Computed values

r²SCAN-L predicts that orthorhombic CdHgSn$_2$Se$_2$ in Pmma, orthorhombic (superlattice with a 2 + 2 repeat) (remark: doubtful) has a refractive index at 589 nm of 4.056.
DFT (LDA) predicts that TaVPd in P4mm (1 + 1 superlattice) (remark: doubtful) has a refractive index at 589 nm of 3.404.
DFT (PBEsol) predicts that tetragonal V$_2$Ru$_4$ZnSi in P4/mmm, tetragonal (superlattice with a 1 + 1 repeat) (remark: doubtful: two programs disagree under PBEsol) has a refractive index at 589 nm of 5.836 and an extinction coefficient at 589 nm of 4.459.
DFT (LDA) gives tetragonal TiAuGeSi in P4/nmm, tetragonal (remark: doubtful) a refractive index at 589 nm of 3.152 and an extinction coefficient at 589 nm of 3.970.
DFT (PBEsol) predicts that tetragonal Zr$_4$Mn$_3$Rh in P4/mmm, tetragonal (remark: doubtful: two programs disagree under PBEsol) has a refractive index at 589 nm of 3.882 and an extinction coefficient at 589 nm of 3.611.
mBEEF gives tetragonal Y$_2$BiO$_2$ in I4/mmm, tetragonal (remark: doubtful) a refractive index at 589 nm of 0.957 and an extinction coefficient at 589 nm of 0.253.
rev-vdW-DF2 gives tetragonal SrCdBiH in P4/nmm, tetragonal (remark: doubtful) a refractive index at 589 nm of 4.841.
DFT (PBEsol) gives cubic Fe$_2$CoGe in F-43m, cubic a refractive index at 589 nm of 2.868, a refractive index at 193 nm of 1.952 and an extinction coefficient at 193 nm of 1.862.
DFT (r2SCAN) predicts that BaAu2AlGa in P21/m (2 + 2 superlattice) (remark: doubtful) has a refractive index at 589 nm of 2.378.
LAK predicts that orthorhombic Ag$_5$Pd$_5$Sn$_2$ in Pmmm, orthorhombic (superlattice with a 1 + 1 repeat) (remark: doubtful) has a refractive index at 589 nm of 1.855.
DFT (PBEsol) gives tetragonal Hf$_2$TaNbMn$_4$ in P4/mmm, tetragonal (superlattice with a 1 + 1 repeat) (remark: doubtful: two programs disagree under PBEsol) a refractive index at 589 nm of 4.479, an extinction coefficient at 589 nm of 3.934 and an extinction coefficient at 193 nm of 2.972.
hybrid DFT (HSE06) gives monoclinic Ge$_2$STe in Pm, monoclinic (remark: doubtful) a refractive index at 589 nm of 4.165.
DFT (r2SCAN) predicts that cubic TiW in Pm-3m, cubic (remark: doubtful: two programs disagree under PBEsol) has a refractive index at 589 nm of 2.501.